DFT results

ωB97M-V//ωB97X-D3(BJ) predicts that the gas-phase dissociation SeH(OEt)⁺ → Se(OEt) + H⁺ (remark: not checked against measurements; the ion is at best metastable) has a dissociation energy at 0 K of 7.85 eV.

ωB97M-V//ωB97X-D3(BJ) predicts that the gas-phase dissociation Si(CH2tBu)F3⁻ → SiF3 + CH2tBu⁻ (remark: not checked against measurements; the ion is at best metastable; a dipole-bound anion wouldn't show in this basis) has a dissociation energy at 0 K of 3.33 eV.

ωB97M-V//ωB97X-D3(BJ) predicts that the gas-phase dissociation SiF3(SMe)⁺ → SiF2(SMe)⁺ + F (remark: not checked against measurements) has a dissociation energy at 0 K of 4.54 eV.

ωB97M-V//ωB97X-D3(BJ) predicts that the gas-phase dissociation NiCl2(NMe3)⁺ (in loosely held pieces) → NiCl(NMe3) + Cl⁺ (remark: not checked against measurements; an electronic state is unsure) has a dissociation energy at 0 K of 7.54 eV.

ωB97M-V//ωB97X-D3(BJ) gives the gas-phase dissociation Mo(iPrCp)H⁺ → Mo(iPrCp) + H⁺ (remark: not checked against measurements; a ground state's spin is unsure) a dissociation energy at 0 K of 10.59 eV.

ωB97M-V//ωB97X-D3(BJ) predicts that the gas-phase dissociation SnMe3(SiMe3)⁺ → SnMe3⁺ + SiMe3 (remark: not checked against measurements) has a dissociation energy at 0 K of 1.68 eV.

ωB97M-V//ωB97X-D3(BJ) gives the gas-phase dissociation SbCl2(SMe)⁺ → SbCl(SMe) + Cl⁺ (remark: not checked against measurements) a dissociation energy at 0 K of 7.37 eV.

ωB97M-V//ωB97X-D3(BJ) gives the F⁻ + TiOF dissociation channel of isolated TiOF2⁻ (remark: not checked against measurements; unsure, as CCSD(T) disagrees) a dissociation energy at 0 K of 4.78 eV.

ωB97M-V//ωB97X-D3(BJ) predicts that the gas-phase dissociation 2-C5F8⁺ → CF3CCCF2⁺ + CF3 (parent molecule: octafluoro-2-pentyne) (remark: not checked against measurements) has a dissociation energy at 0 K of 0.52 eV.

ωB97M-V//ωB97X-D3(BJ) gives the gas-phase dissociation Fe(dmbd)(CO)2⁺ → Fe(dmbd)(CO) + CO⁺ (dmbd: 2,3-dimethylbutadiene) (remark: not checked against measurements; a ground state's spin is unsure; spin-contaminated) a dissociation energy at 0 K of 8.92 eV.

ωB97M-V//ωB97X-D3(BJ) predicts that the H⁻ + Se(CF3) dissociation channel of isolated SeH(CF3)⁻ (remark: not checked against measurements) has a dissociation energy at 0 K of 2.67 eV.

ωB97M-V//ωB97X-D3(BJ) gives the reaction TiCl3I⁺(g) → TiCl3(g) + I⁺(g) (remark: not checked against measurements; unsure, as CCSD(T) disagrees; includes a large, rough spin-orbit shift) a dissociation energy at 0 K of 2.68 eV.

ωB97M-V//ωB97X-D3(BJ) gives the F⁻ + CHI dissociation channel of isolated CHFI⁻ (remark: not checked against measurements; a ground state's spin is unsure) a dissociation energy at 0 K of 3.10 eV.

ωB97M-V//ωB97X-D3(BJ) predicts that the gas-phase dissociation AlH2(OtBu)⁻ → AlH2 + OtBu⁻ (remark: not checked against measurements; the ion is at best metastable) has a dissociation energy at 0 K of 3.27 eV.

ωB97M-V//ωB97X-D3(BJ) predicts that the gas-phase dissociation SiF(OMe)⁻ → SiF + OCH3⁻ (remark: not checked against measurements; the ion is at best metastable) has a dissociation energy at 0 K of 3.41 eV.

ωB97M-V//ωB97X-D3(BJ) predicts that the gas-phase dissociation ZnMe(hmds)⁻ → Zn(hmds)⁻ + CH3 (hmds: bis(trimethylsilyl)amido) (remark: not checked against measurements; the ion is at best metastable) has a dissociation energy at 0 K of 1.37 eV.